InGaZnO$_4$ quenched into the amorphous state at 270 K ps⁻¹, O atom (bonded to 1 In, 1 Ga and 2 Zn; to 2 In and 1 Ga without the defect; 3.25 Å from the defect) at interstitial H (charge -1; as a hydroxyl; nearest metals Zn at 2.4 Å, Ga at 2.4 Å, Ga at 2.8 Å, Ga at 3.4 Å and Ga at 3.6 Å) by r2SCAN meta-GGA (remark: not checked against measurements; a learned potential made the glass; metals trap two of the electrons, and in HSE06 such forms are almost never as stable as charge +1; includes a lasting rearrangement of the glass; without the cell's charged background, about 0.2 eV higher per unit of positive charge; with the core hole its sign may differ) -> O 1s binding energy shift without final-state effects, relative to the O average in the defect-free film -0.40 eV, initial-state chemical shift of the O 1s XPS binding energy from the same atom's defect-free value 0.05 eV